DFT results

LDA gives TiNb4S9 in P63/mmc a bulk modulus of 66 GPa.